DFT results

formula; symmetry; system; functional; remark; result
CoPt7; Fm-3m; (100) surface, ending in 4 Pt over CoPt3 and, on the other side, ending in CoPt3 over 4 Pt; r2SCAN; -; "avg. surface energy γs 2.14 J m⁻²; mean tensile surface stress τ (in-plane average) 3.0 N/m"
LaAuSe2; Pbcm; (110) surface, ending in 2 Se over LaSe; r²SCAN+rVV10; -; perpendicular relaxation of the outermost selenium atoms away from the slab's central plane 0.14 angstrom
MnFe4B2P; I4/mcm; neutral Fe vacancy, Fe-rich regime; r2SCAN; -; E_f 1.4 eV
CaIrO3 (10-10); P6_322; top layer Ca, then 2 O; r2SCAN; -; half the trace of the surface stress tensor (tensile positive) 0.0 N/m
CaBe2Ge2-type SrPd2Sb2; -; dilute Cu dopant; r2SCAN; it replaces Pd; "solution energy at the solubility limit 0.05 eV; ΔV on adding the solute -2.1 Å³ per solute atom"
2H-MoS2; -; interstitial Li atom, Δμ at the growth limit of lowest defect ΔHf; r²SCAN+rVV10 with HSE06 band edges; -; ΔHf (EF = E_VBM + Eg/2) 0.47 eV
U4Tc7Si6 (100); Im-3m; top layer Tc5Si4, then Si; r2SCAN; -; WF 4.5 eV
α-Al2O3; R-3c; pair made of a C atom occupying an O lattice site and a C atom occupying an O lattice site; r2SCAN; "C_O–C_O(+6) may not be converged; a level of C_O–C_O may be missing"; metastable transition level (6+/5+) above Ev 0.31 eV